Calculated properties

crystal; symmetry; case; method; remark; result
otherwise hydrogen-terminated Si(001) 2x1 surface with rebonded SB-type steps; -; reaction CH3* + H* → CH4(g) (recombinative desorption) at two neighbouring rebonded atoms at a step's foot (Si-CH3 and Si-H), lateral cell area of 4.73 nm²; rev-vdW-DF2//r²SCAN+rVV10; "r2SCAN+rVV10 missed its lab check on barriers; a state with two lone dangling bonds may have a lower, spin-polarized form"; "activation barrier 2.86 eV; backward barrier from the adsorbed products 0.92 eV"
the gas-phase oxidative addition Ir(acac)(CO)2 + SiH4 → IrH(SiH3)(acac)(CO)2; -; acac: acetylacetonate; transition-state theory with Eckart tunneling on PBE0-D3(BJ)//ωB97X-D3(BJ); "the same calculation in ωB97M-V missed its lab check on rates; may be far slower at low pressure"; "common logarithm of the high-pressure limiting rate coefficient in cm³ molecule⁻¹ s⁻¹ at 100 °C -20.8; common logarithm of the high-pressure limiting rate coefficient in cm³ molecule⁻¹ s⁻¹ at 200 °C -19.2; common logarithm of the high-pressure limiting rate coefficient in cm³ molecule⁻¹ s⁻¹ at 300 °C -18.1; common logarithm of the high-pressure limiting rate coefficient in cm³ molecule⁻¹ s⁻¹ at 400 °C -17.3"
α-quartz GeO2; P3121; interstitial Ti; DD-RSH-CAM; "a lower state may be missing; a further charge may be stable; this method missed its lab check"; "highest stable defect charge state 4 e; lowest thermodynamically stable charge state 0.00 e"
GaN; -; Fe-vacancy pair (Fe_Ga–V_N), charge +3, spin 5/2, about C3v symmetry, nucleus: N with 1 Fe at 1.90 Å and 3 Ga at 1.94 to 2.00 Å, 1.9 Å from the atom with the most spin, mean of 3 alike; HSE06 hybrid DFT; -; "isotropic part of the nitrogen-14 hyperfine tensor 3.73 MHz; b(¹⁴N) in A∥ = a + 2b 0.71 MHz; ¹⁴N quadrupole coupling constant e²qQ/h -0.81 MHz; quadrupolar asymmetry parameter ηQ 0.74; site spin magnetisation (Voronoi-cell integration) 0.194 electrons; spin-up minus spin-down s occupation in the atom's PAW sphere 0.008 electrons"